First-principles data

When a neutral vacant P site (Va_{P}) (site 2 of 4) in CdAl4P4Se [R3m] (simulation box of 40 atoms) is calculated with PBEsol (remark: doubtful: the moment doesn't fit the electron count, so bands are partly filled on this k-mesh), the net spin moment of the cell is 0.556 μB and the largest spin moment on one atom is 0.045 μB.
When an Al dopant on a Pb site (Al_{Pb}) in pyrite-type plumbic oxide (sublattice concentration 1/16) is calculated with r2SCAN+rVV10, the net spin moment of the cell is 1.069 μB and the largest spin moment on one atom is 0.489 μB.
We ran rVV10 on a vanadium dopant on a Mo site in 2H-molybdenum(IV) selenide [P63/mmc] (25% V-doped) and found that its net spin moment of the cell is 0.965 μB and its largest spin moment on one atom is 0.947 μB.
When Si substituting for As in In6N2P3As [Cm] (1 in 4) is calculated with PBEsol (remark: doubtful), the net spin moment of the cell is 0.222 μB and the largest spin moment on one atom is 0.040 μB.
We ran WC on S substituting for Cl (4-fold site) in RbAuCl4 [C2/c] (1 in 24) and found that its net spin moment of the cell is 1 μB and its largest spin moment on one atom is 0.445 μB.
We ran PBEsol on a neutral H interstitial defect (H_{i}) in HgMnO3 [R-3] (simulation box of 30 atoms) and found that its net spin moment of the cell is 0.969 μB and its largest spin moment on one atom is 2.960 μB.
We ran r2SCAN on a Re dopant on a vanadium site (Re_{V}) in scheelite-type scandium orthovanadate [I41/a] (sublattice concentration 1/8) and found that its net spin moment of the cell is 2 μB and its largest spin moment on one atom is 0.862 μB.
We ran r2SCAN on a Fe dopant on a Si site (Fe_{Si}) in BeAg2SiTe4 [I-4] (sublattice concentration 1/4) and found that its net spin moment of the cell is 4 μB and its largest spin moment on one atom is 3.491 μB.
We ran PBEsol on a Sn dopant on a Nb site (Sn_{Nb}) in ilmenite lithium metaniobate (sublattice concentration 1/8) and found that its net spin moment of the cell is 1 μB and its largest spin moment on one atom is 0.185 μB.
When a neutral vacant F site (Va_{F}) in LiCaGaF6 [P312] (simulation box of 27 atoms) is calculated with PBEsol, the net spin moment of the cell is 1 μB and the largest spin moment on one atom is 0.165 μB.
We ran r2SCAN on a neutral Mn interstitial in MnZnF4 [Pnc2] (24-atom cell) (remark: not the ground state) and found that its net spin moment of the cell is 25 μB and its largest spin moment on one atom is 4.403 μB.
When a neutral C antisite on the N site (C_{N}) in AgNCO [R-3] (simulation box of 24 atoms) is calculated with vdW-DF-cx, the net spin moment of the cell is 1 μB and the largest spin moment on one atom is 0.391 μB.
When a neutral Mg vacancy (site 2 of 2) in Mg2SnSiN4 [P21] (32-atom cell) is calculated with PBEsol, the net spin moment of the cell is 2 μB and the largest spin moment on one atom is 0.340 μB.
We ran r2SCAN+rVV10 on a neutral vacant N site (Va_{N}) in SnGe2N4 [I-42d] (simulation box of 28 atoms) and found that its net spin moment of the cell is 1 μB and its largest spin moment on one atom is 0.090 μB.
When Zr substituting for Ba (6-fold site) in Ba3V2O8 [R-3m] (8.33% Zr) is calculated with r2SCAN, the net spin moment of the cell is 2 μB.
We ran r2SCAN+rVV10 on a neutral vacant F site (Va_{F}) (site 6 of 6) in a sheet of MnTa2F12 (simulation box of 30 atoms) and found that its net spin moment of the cell is 11 μB and its largest spin moment on one atom is 4.409 μB.